Calculated properties

Formula, Case, Functional, Remark, Minimum adsorbate–surface Al–Mo distance [Å], Minimum adsorbate–surface C–Mo distance [Å], Minimum adsorbate–surface H–Mo distance [Å], max. Al-C bond length (adsorbate) [Å]
Al(CH3)3 adsorbed on Mo(110) already carrying 10.7 O adatoms per square nanometre, 1.12 nm² cell, rev-vdW-DF2, an adsorbed state may be short-lived; it may split as it lands; the layer has a lower arrangement that the search missed, 2.98, 2.44, 2.12, 2.05